cubic W (Im-3m); GGA-PBEsol (remark: not checked against measurements); W Frenkel pair formation energy for well-separated defects 13.73 eV